Computed values

formula; system; functional; remark; C_Q(¹¹⁵In) [MHz]
amorphous InGaZnO4 of low density (4.75 g/cm³); In atom (bonded to 4 O at 2.02 to 2.10 Å), defect-free, quenched sample 4; LAK on r2SCAN geometries; "such values missed their lab check, which had only other elements; a learned potential made the glass"; 332